Simulation summary

| Compound | Symmetry | System | Method | Remark | Result | lab value |
|---|---|---|---|---|---|---|
| indium monoantimonide | - | film with its surfaces parallel to the (110) planes, about 9 Å thick | GGA-PBE | - | calculated E_g 0.7 eV | - |
| monoclinic Al2B3N5 | Cm | - | GGA-PBEsol | - | calculated largest eigenvalue gap in the neighborhood of the Fermi level 2.859 eV; calculated gap between the highest occupied and lowest unoccupied levels 2.859 eV | - |
| orthorhombic ruthenium diboride | - | neutral boron self-interstitial, 24-atom cell, B-rich | r²SCAN | - | formation energy E_f 3.1 eV | - |
| In4TeSe2S | R3m | neutral Se-on-Te antisite, 32-atom cell | PBE+D3(BJ) | - | average outward displacement of the defect's nearest neighbors -0.047 angstrom; maximum displacement of a host atom from its unrelaxed position 0.047 angstrom | - |
| HfZrTi2N4 | Pmmm | - | GGA-PBEsol | - | length of lattice vector a 3.107 angstrom; length of lattice vector b 4.383 angstrom; lattice constant c 6.219 angstrom | - |
| Hg4Te3Se | P-43m | neutral Se-on-Hg antisite, 32-atom cell | PBE0 | - | calculated largest eigenvalue gap in the neighborhood of the Fermi level 1.370 eV; calculated gap between the highest occupied and lowest unoccupied levels 1.370 eV | - |
| α-platinic oxide | P-3m1 | ultrathin sheet, 1 layer | rev-vdW-DF2 | - | m_e* 1.42 m_0 | - |
| trigonal SnGe3 | P3m1 | (11-20) surface plane, 6.2 Å film, hydrogen-capped | rSCAN | - | conduction band minimum below the vacuum level 3.2 eV | - |
| monoclinic Pb2SnO3 | P21/m | ultrathin sheet, 2 layers | HSE06@PBE | - | calculated E_g 2.0 eV | - |
| monoclinic RuNi | C2/m | (100) surface plane, 16.7 Å film | PBE+D2 | - | workfunction 5.0 eV | - |
| quartz-type germanium(IV) oxide | - | (0001) surface plane, 7.7 Å film | r²SCAN | doubtful: it includes the strain energy of another functional's geometry | E_surf 0.9 J/m² | - |
| rhombohedral NiCu2Al4 | R3m | (11-20) surface plane, 5.5 Å film | GGA-PBE | - | workfunction 4.3 eV | - |
| rhombohedral chromic chloride | - | ultrathin sheet, 2 layers | rev-vdW-DF2 | - | conduction band minimum below the vacuum level 5.0 eV | - |
| monoclinic Cu3Se2 | Cm | neutral copper vacancy (7-fold site), 30-atom cell, Cu-rich | r²SCAN | - | formation energy E_f 0.5 eV | - |
| Sn3Ge2Si | P3m1 | - | GFN1-xTB (tight binding) | - | B_0 68 GPa | - |
| antifluorite Li2S | Fm-3m | (111) surface, 6.6 Å film | GGA-PBEsol | doubtful: it includes the strain energy of another functional's geometry | E_surf 0.4 J/m² | - |
| InGaPAs | Cm | (010) surface, 6.2 Å film | HSE06@PBE | - | calculated E_g 1.6 eV | - |
| monoclinic Hf3ZrS8 | P2/m | - | rev-vdW-DF2 | - | mean atomic volume 22 Å3/atom | - |
| beta-gallium monosulfide | P63/mmc | - | PBE+D3(BJ) | - | ΔH_f -0.7 eV per atom | formation enthalpy -209.2 kJ/mol, or -1.084 eV/atom (hexagonal, 298 K) |
| triclinic MnBi2Se2Te2 | P1 | neutral tellurium self-interstitial, 28-atom cell, from the pure elements | PET-OMat-S (machine-learned potential) | doubtful: it includes the strain energy of another functional's geometry | formation energy E_f 1.8 eV | - |
| rhombohedral Sc2SeTe2 | R-3m | ultrathin sheet, 1 layer | rev-vdW-DF2 | - | cleavage energy 0.3 J/m² | - |
| MoSSe | P63mc | sheet, 2 layers | HSE06@PBE | doubtful | conduction band minimum below the vacuum level 4.6 eV | - |
| tetragonal Nb4N3 | - | oxygen-on-nitrogen substitution (site 1 of 2), 6.67% O | GGA-PBEsol | - | length of lattice vector a 4.363 angstrom; lattice constant c 8.577 angstrom; mean dopant–neighbour distance over the 6 closest atoms 2.240 angstrom; relative change in volume per atom 0.156 % | - |
| Al6P4SbAs | Cm | - | LDA | - | calculated E_g 1.0 eV | - |